Calculated properties

r2SCAN meta-GGA gives D03 tricopper antimonide a transport spin polarization (negative if minority spins dominate) of 0.00 %, a ħω_p (minimum over directions) of 4.79 eV, a ħω_p (largest principal component) of 4.79 eV, a ρ$_{0λ}$ of 16.7 10⁻¹⁶ Ω m², a ρ × λ (best axis) of 16.7 10⁻¹⁶ Ω m² and a ρλ along the worst axis of 16.7 10⁻¹⁶ Ω m². r2SCAN meta-GGA gives YMgSeS [Cmcm, no. 63] a transport spin polarization (negative if minority spins dominate) of 0.00 %, a ħω_p (minimum over directions) of 1.14 eV, a ħω_p (largest principal component) of 4.78 eV, a ρ$_{0λ}$ of 26.5 10⁻¹⁶ Ω m², a ρ × λ (best axis) of 14.1 10⁻¹⁶ Ω m² and a ρλ along the worst axis of 183.6 10⁻¹⁶ Ω m². r2SCAN+rVV10 predicts that BiTe (bismuth monotelluride) [Fm-3m, no. 225] has a transport spin polarization (negative if minority spins dominate) of 0.00 %, a root-mean-square band velocity at E$_F$ of 14.36 10⁵ m/s, a ħω_p (minimum over directions) of 10.37 eV, a ρ$_{0λ}$ of 6.7 10⁻¹⁶ Ω m², a ρ × λ (best axis) of 6.7 10⁻¹⁶ Ω m² and a ρλ along the worst axis of 6.7 10⁻¹⁶ Ω m². r2SCAN+rVV10 predicts that Li$_2$RhIr [P-6m2, no. 187] has a transport spin polarization (negative if minority spins dominate) of 8 %, a root-mean-square band velocity at E$_F$ of 6.45 10⁵ m/s, a ħω_p (minimum over directions) of 0.34 eV, a ρ$_{0λ}$ of 8.4 10⁻¹⁶ Ω m², a ρ × λ (best axis) of 5.6 10⁻¹⁶ Ω m² and a ħω_p (largest principal component) of 8.36 eV. r2SCAN+rVV10 gives Ba$_2$CdTaO$_6$ [Fm-3m, no. 225] a transport spin polarization (negative if minority spins dominate) of 0.00 %, a root-mean-square band velocity at E$_F$ of 3.71 10⁵ m/s, a ħω_p (minimum over directions) of 3.03 eV, a ρ$_{0λ}$ of 20.4 10⁻¹⁶ Ω m², a ρ × λ (best axis) of 20.4 10⁻¹⁶ Ω m² and a ρλ along the worst axis of 20.4 10⁻¹⁶ Ω m². r2SCAN meta-GGA gives ordered Mg$_{0.75}$Hg$_{0.25}$ [Pm-3m, no. 221] a transport spin polarization (negative if minority spins dominate) of 0.00 %, a ħω_p (minimum over directions) of 7.81 eV, a ħω_p (largest principal component) of 7.81 eV, a ρ$_{0λ}$ of 10.0 10⁻¹⁶ Ω m², a ρ × λ (best axis) of 10.0 10⁻¹⁶ Ω m² and a ρλ along the worst axis of 10.0 10⁻¹⁶ Ω m². r2SCAN meta-GGA gives Nb$_3$S$_4$ [P6$_3$/m, no. 176] a transport spin polarization (negative if minority spins dominate) of 0.00 %, a ħω_p (minimum over directions) of 0.86 eV, a ħω_p (largest principal component) of 2.73 eV, a ρ$_{0λ}$ of 40.7 10⁻¹⁶ Ω m², a ρ × λ (best axis) of 18.1 10⁻¹⁶ Ω m² and a ρλ along the worst axis of 108.6 10⁻¹⁶ Ω m². r2SCAN meta-GGA gives δ-Sb$_2$Te a transport spin polarization (negative if minority spins dominate) of 0.00 %, a ħω_p (minimum over directions) of 0.89 eV, a ħω_p (largest principal component) of 1.57 eV, a ρ$_{0λ}$ of 181.2 10⁻¹⁶ Ω m², a ρ × λ (best axis) of 141.8 10⁻¹⁶ Ω m² and a ρλ along the worst axis of 407.1 10⁻¹⁶ Ω m².